Simulation summary

Task: estimate the r2SCAN result for the monoclinic V$_{3}$W$_{6}$Mo$_{2}$(311) surface (C2/m).
Answer: surface energy 3.3 J/m2